Simulation summary

r2SCAN gives Hf4Zn2CN (space group P-3m1, No. 164) a ⟨V_Bader⟩(Hf) of 14.1 Å^3, a ⟨V_Bader⟩(Zn) of 22.6 Å^3, a ⟨V_Bader⟩(C) of 13.6 Å^3 and a ⟨V_Bader⟩(N) of 12.0 Å^3.